KYTeS (R3m, #160) by r2SCAN+rVV10 shifted to the HSE06 gap -> RI at 589 nm (polarization ⊥ c) 2.67, n (E ∥ c, λ = 589 nm) 2.41
NaTbS2 (R-3m, #166) by r2SCAN shifted to the HSE06 gap -> RI at 589 nm (polarization ⊥ c) 2.36, n (E ∥ c, λ = 589 nm) 2.22
Ca4HgCl8 (C2/m) by r2SCAN+rVV10 shifted to the HSE06 gap -> RI at 589 nm (along a) 1.75, refractive index n for 589 nm light polarised normal to (001) 1.75, nb(589 nm) 1.79
PbMnCl6 (R-3m, #166) by r2SCAN+U+rVV10 shifted to the HSE06 gap -> RI at 589 nm (polarization ⊥ c) 2.78, n (E ∥ c, λ = 589 nm) 3.10
RbNbO(AsO4)Cl (P4/nmm) by r2SCAN shifted to the HSE06 gap -> RI at 589 nm (polarization ⊥ c) 1.72, n (E ∥ c, λ = 589 nm) 1.83
Rb2NpI2Cl4 (C2/m, #12) by r2SCAN+rVV10 shifted to the HSE06 gap -> nb(589 nm) 1.80, n (E ∥ c, λ = 589 nm) 1.81, RI (589 nm, ⊥ bc plane) 1.92
Rb7DyFe6O2(PO4)8 (P-1, #2) by r2SCAN+U shifted to the HSE06 gap -> principal refractive index at 589 nm (45° from b) 1.71, principal refractive index at 589 nm (58° from b) 1.73, index of refraction at 589 nm for light polarized 48° from the c-axis 1.76
InBr2 (Pnna, #52) by r2SCAN+rVV10 shifted to the HSE06 gap -> RI at 589 nm (along a) 2.16, nb(589 nm) 2.11, n (E ∥ c, λ = 589 nm) 2.13
NaCeNiF6 (P-31c) by r2SCAN+U shifted to the HSE06 gap -> RI at 589 nm (polarization ⊥ c) 1.50, n (E ∥ c, λ = 589 nm) 1.45
Sb3O4Cl (P2/c, #13) by r2SCAN shifted to the HSE06 gap -> nb(589 nm) 2.22, index of refraction at 589 nm for light polarized 36° from the c-axis 2.24, 589 nm refractive index along an indicatrix axis inclined at 41° to a 2.26
IrAsS (Pca21, #29) by r2SCAN shifted to the HSE06 gap -> RI at 589 nm (along a) 3.86, nb(589 nm) 3.86, n (E ∥ c, λ = 589 nm) 3.87
Li2BeGeS4 (I-4, #82) by r2SCAN shifted to the HSE06 gap -> RI at 589 nm (polarization ⊥ c) 2.26, n (E ∥ c, λ = 589 nm) 2.28